* clean (100) surface of TiN, reaction Cu(dmap)2 → C10H23CuN2O2* + H* (by C-H scission, with the H going to the surface's N; Cu(dmap)2 = bis(1-dimethylamino-2-propoxo)copper), slab cell with a surface area of 1.78 nm²: r²SCAN+rVV10 (remark: this method missed its lab check on barriers; the adsorbed molecule has a nearly broken bond) activation barrier from the adsorbed state 1.39 eV
* amorphous HfO₂ surface of 6.7 OH/nm² carrying the O-MoOF₃* product of the MoOF₄ step O-H* + MoOF₄ → O-MoOF₃* + HF, reaction MoOF3* + H2 → MoHOF2* + HF, slab cell with a surface area of 1.19 nm²: rev-vdW-DF2//r²SCAN+rVV10 (remark: not checked against measurements; an unconfirmed saddle; one patch of a glass that a learned potential made; the precursor's own reaction is doubtful) activation barrier from the adsorbed state 0.98 eV, apparent barrier (transition state vs. separated reactants) 0.91 eV